MgYAu₄ (#216) by rVV10 -> formation energy -0.5 eV per atom
Ba₃CaFe₂Se₉ (#156) by HSE06 (remark: not the ground state) -> formation energy -1.1 eV per atom
PtAu₃ (#187) by optB88-vdW -> formation energy 0.0 eV per atom
K₂SrCd₂S₄ (#12) by MACE-MPA-0 (machine-learned potential) -> formation energy -1.2 eV per atom
SrReF₆ (#148) by PBEsol -> formation energy -2.8 eV per atom
Sr₂Ag (#139) by LDA -> formation energy -0.2 eV per atom
NbCoGe (#186) by optB86b-vdW -> formation energy -0.4 eV per atom
MoTiSiGe3 (C2) by HSE06 -> formation energy -0.3 eV per atom
Ba2PdCu (R3m) by MACE-MPA-0 (machine-learned potential) -> formation energy -0.3 eV per atom
Mn₂P (#129) by r²SCAN (remark: not the ground state; doubtful) -> formation energy -0.5 eV per atom
MgYRhCu (#216) by HSE06 (remark: doubtful: it includes the strain energy of another functional's geometry) -> formation energy -0.5 eV per atom
HfTiGaC (#164) by AM05 -> formation energy -0.8 eV per atom
In₂Pd₃Zn (#123) by SevenNet-0 (machine-learned potential) -> formation energy -0.5 eV per atom
K2SBr6 (Fm-3m) by HSE06 -> formation energy -0.8 eV per atom
Cu₃AlNi₂ (#156) by r²SCAN -> formation energy 0.0 eV per atom
ZnGa₂O₄ spinel by LDA (remark: doubtful: it includes the strain energy of another functional's geometry) -> formation energy -2.3 eV per atom
GaAl2B2P5 (R3m) by LDA (remark: doubtful: it includes the strain energy of another functional's geometry) -> formation energy -0.3 eV per atom
Zr₂Mo₂C₃Si (#44) by BEEF-vdW (remark: doubtful: it includes the strain energy of another functional's geometry) -> formation energy -0.1 eV per atom
PbSi7C8 (F-43m) by vdW-DF2 -> formation energy 0.1 eV per atom
Hg2Zn2Se3Te (Cm) by LDA (remark: doubtful: it includes the strain energy of another functional's geometry) -> formation energy -0.4 eV per atom
InFBrI (#160) by BEEF-vdW -> formation energy -1.2 eV per atom
SnZn₄Se₂Te₃ (#160) by r²SCAN (remark: doubtful: it relaxed to a cell whose proportions differ from the given one's by over 8%) -> formation energy -0.4 eV per atom
Ga2ScAsS3 (Cm) by r²SCAN -> formation energy -1.0 eV per atom
Hf3TaS6Te2 (C2/m) by rVV10 -> formation energy -1.3 eV per atom
ScTaB₂ (#38) by optB88-vdW (remark: doubtful: it includes the strain energy of another functional's geometry) -> formation energy -0.6 eV per atom
Ca6Se3TeS2 (C2/m) by PET-OMAD-S (machine-learned potential) -> formation energy -2.0 eV per atom
MgPt2In (P4/mmm) by PBEsol -> formation energy -0.6 eV per atom
Al₅P₂Sb₃ (#5) by PBEsol -> formation energy -0.3 eV per atom
CeSeH (#194) by HSE06 (remark: doubtful: it includes the strain energy of another functional's geometry) -> formation energy -1.9 eV per atom
InSnI2Br (Cm) by r²SCAN+SOC -> formation energy -0.7 eV per atom
VZn₃ (#221) by PBEsol -> formation energy -0.1 eV per atom
TaNb₅AsBi₅ (#44) by HSE06 (remark: doubtful: it includes the strain energy of another functional's geometry) -> formation energy 0.1 eV per atom